{"compound": "amorphous In-Ga oxide (In:Ga = 1:2)", "system": "O atom (bonded to 3 Ga; 3.88 Å from the defect) at interstitial H (charge -1; as H on metal; nearest metals Ga at 1.6 Å, Ga at 2.0 Å, Ga at 2.9 Å, Ga at 3.0 Å and In at 3.1 Å)", "method": "r²SCAN", "remark": "not checked against measurements; a learned potential made the glass; usually not the lowest form at this charge; without the cell's charged background, about 0.2 eV higher per unit of positive charge; with the core hole its sign may differ", "O 1s binding energy shift in the initial-state approximation, relative to the O mean in the pristine film [eV]": 0.56, "defect-induced initial-state shift in the O 1s binding energy of the same atom [eV]": -0.19}
{"compound": "a-InZnO (In:Zn = 1:5)", "system": "O atom (neighbours Zn at 1.96 Å (which has 4 O), Zn at 1.97 Å (4 O), Zn at 2.02 Å (5 O), In at 2.14 Å (6 O)), sample 5, generated by quenching, no defect introduced", "method": "r²SCAN", "remark": "not checked against measurements; a learned potential made the glass", "O 1s binding energy shift in the initial-state approximation, relative to the O mean in the pristine film [eV]": -0.17}
{"compound": "a-InGaZnO (In:Ga:Zn = 10:1:1)", "system": "O atom (bonded to 4 In; 3.87 Å from the defect) at an O vacancy holding one H (charge -1; as H on metal; the missing O was bonded to 4 In; nearest metals In at 2.0 Å, In at 2.5 Å, In at 2.5 Å, Ga at 2.7 Å and In at 3.2 Å)", "method": "r²SCAN", "remark": "not checked against measurements; a learned potential made the glass; it may ionize in a larger cell; metals trap two of the electrons, and in HSE06 such forms are almost never as stable as charge +1; includes a lasting rearrangement of the glass; without the cell's charged background, about 0.2 eV higher per unit of positive charge; with the core hole its sign may differ", "O 1s binding energy shift in the initial-state approximation, relative to the O mean in the pristine film [eV]": 0.23, "defect-induced initial-state shift in the O 1s binding energy of the same atom [eV]": 0.03}
{"compound": "a-InGaO (In:Ga = 1:1)", "system": "O atom (bonded to 2 In and 1 Ga; 3.12 Å from the defect) at an O vacancy (charge 0; the missing O was bonded to 1 In and 2 Ga; nearest metals Ga at 1.5 Å, Ga at 1.7 Å, In at 2.3 Å, In at 3.5 Å and In at 3.6 Å)", "method": "r²SCAN", "remark": "not checked against measurements; a learned potential made the glass; with the core hole its sign may differ", "O 1s binding energy shift in the initial-state approximation, relative to the O mean in the pristine film [eV]": 0.36, "defect-induced initial-state shift in the O 1s binding energy of the same atom [eV]": 0.07}
{"compound": "amorphous In-Zn oxide (In:Zn = 2:1)", "system": "O atom (bonded to 4 In; 3.97 Å from the defect) at an O vacancy holding two H (charge 0; as two H on metals; the missing O was bonded to 2 In and 2 Zn; nearest metals Zn at 2.1 Å, In at 2.3 Å, In at 2.5 Å, In at 3.0 Å and Zn at 3.3 Å)", "method": "r²SCAN", "remark": "not checked against measurements; a learned potential made the glass; includes a lasting rearrangement of the glass; with the core hole its sign may differ", "O 1s binding energy shift in the initial-state approximation, relative to the O mean in the pristine film [eV]": 0.15, "defect-induced initial-state shift in the O 1s binding energy of the same atom [eV]": 0.19}
{"compound": "amorphous In-Ga oxide (In:Ga = 1:5)", "system": "O atom (bonded to 3 Ga; 2.45 Å from the defect) at interstitial H (charge -1; as H on metal; nearest metals Ga at 1.6 Å, Ga at 1.9 Å, Ga at 2.6 Å, Ga at 2.9 Å and Ga at 3.0 Å)", "method": "r²SCAN", "remark": "not checked against measurements; a learned potential made the glass; usually not the lowest form at this charge; without the cell's charged background, about 0.2 eV higher per unit of positive charge; with the core hole its sign may differ", "O 1s binding energy shift in the initial-state approximation, relative to the O mean in the pristine film [eV]": 0.05, "defect-induced initial-state shift in the O 1s binding energy of the same atom [eV]": -0.10}
{"compound": "Ga2O3 (amorphous)", "system": "O atom (bonded to 3 Ga; 3.14 Å from the defect) at an O vacancy (charge +2; the missing O was bonded to 3 Ga; nearest metals Ga at 1.9 Å, Ga at 2.4 Å, Ga at 2.7 Å, Ga at 3.0 Å and Ga at 3.2 Å)", "method": "r²SCAN", "remark": "not checked against measurements; a learned potential made the glass; without the cell's charged background, about 0.2 eV higher per unit of positive charge; with the core hole its sign may differ", "O 1s binding energy shift in the initial-state approximation, relative to the O mean in the pristine film [eV]": 0.37, "defect-induced initial-state shift in the O 1s binding energy of the same atom [eV]": 0.02}
{"compound": "a-GaZnO (Ga:Zn = 1:1)", "system": "O atom (bonded to 1 Ga and 2 Zn; to 2 Ga and 1 Zn without the defect; 3.01 Å from the defect) at interstitial H (charge -1; as a hydroxyl; nearest metals Zn at 2.4 Å, Zn at 2.4 Å, Zn at 2.5 Å, Zn at 2.6 Å and Ga at 2.7 Å)", "method": "r²SCAN", "remark": "not checked against measurements; a learned potential made the glass; metals trap two of the electrons; includes a lasting rearrangement of the glass; without the cell's charged background, about 0.2 eV higher per unit of positive charge; with the core hole its sign may differ", "O 1s binding energy shift in the initial-state approximation, relative to the O mean in the pristine film [eV]": -0.74, "defect-induced initial-state shift in the O 1s binding energy of the same atom [eV]": -0.42}